Crystal	Case	Theory	Electron affinity (EA) [eV]
AlP	(110)-oriented film, thickness of about 10 Å, with substitution of the outermost P by N	GGA-PBEsol	4.52